DFT results

BaCuTiTe3 (space group Cmcm) by GGA-PBEsol → net magnetic moment 0.2 μB per atom
YScO2(O2) (space group P-1) by r2SCAN meta-GGA → computed least direct gap 3.82 eV
Cu(OH)Br (space group P21/c) by HSE06+D3 → formation energy -0.7 eV per atom
Li2RuTaO6 (space group Pc) by HSE06 hybrid DFT → computed least direct gap 2.13 eV
Ti2TaMn3Ge3 (space group Amm2) by r2SCAN meta-GGA → shear modulus 82 GPa, Young's modulus 204 GPa
Ba5Zr2P3 (space group Pc) by r2SCAN meta-GGA → volume 41 Å³ per atom
MgAl2SiN4 (space group Pmn21), (010) surface by r2SCAN+rVV10 → ionization potential 5.1 eV
MoCuGeP3 (space group P3m1) by r2SCAN+rVV10 → computed band gap 0.0 eV
CuSc2TaN4 (space group Cm) by r2SCAN meta-GGA → net magnetic moment 0.0 μB per atom
V3Mn2Fe (space group Pm) by r2SCAN meta-GGA → density 6.95 g/cm³, energy above competing phases 182 meV/atom, cohesive energy 4.19 eV/atom, states at Fermi level 0.87 per eV per atom
Nb3Rh2As2 (space group P21/m) by r2SCAN+rVV10 → density 9.55 g/cm³, energy above competing phases 127 meV/atom, cohesive energy 6.02 eV/atom, states at Fermi level 0.66 per eV per atom
Mn4GeSe2 (space group P-3m1) by HSE06 hybrid DFT → computed least direct gap 2.14 eV
Rb2MgSnTe4 (space group I-42m) by G0W0 with spin-orbit coupling → computed band gap 2.1 eV
FeB2 (space group R-3m) by r2SCAN meta-GGA → density 5.49 g/cm³, energy above competing phases 80 meV/atom, cohesive energy 5.78 eV/atom, states at Fermi level 0.01 per eV per atom
LaNbO (space group P-1) by r2SCAN meta-GGA → formation energy -2.0 eV per atom
AuIn2Bi (space group P-3m1) by r2SCAN+rVV10 → bulk modulus 53 GPa
Mn3CuC (space group Pm-3m) by r2SCAN meta-GGA → volume 12 Å³ per atom
SrMn3O4 (space group P-43m) by r2SCAN+U → formation energy -2.1 eV per atom
NiO (space group P63/mmc) by r2SCAN+U → density 6.74 g/cm³, energy above competing phases 41 meV/atom [observed: NiO (bunsenite, Fm-3m): density 6.67 g/cm³]
NaBrF2 (space group R-3m) by GW (G0W0@HSE06) → computed band gap 6.1 eV
CaMgSe2 (space group R-3m) by diffusion Monte Carlo on cohesion (with LDA's fixed nodes, against r2SCAN+rVV10) → correction by diffusion Monte Carlo to the cohesive energy -0.19 eV per atom
Mn3SiB (space group Pm-3m) by r2SCAN meta-GGA → net magnetic moment 1.9 μB per atom
CaCr2Bi2 (space group P21/m) by r2SCAN meta-GGA → net magnetic moment 0.0 μB per atom
BaGd2PdO5 (space group P4/mbm) by r2SCAN meta-GGA → bulk modulus 141 GPa